[r2SCAN] Si: silicon with 1 N and 2 Si added, structure 9c8300: relative energy (starting structure = 0) = -0.48 eV
[PBEsol] HfO2: monoclinic HfO2 with 2 N added and 1 O removed, in charge state −2, structure ab4dc7: relative energy (starting structure = 0) = 0.11 eV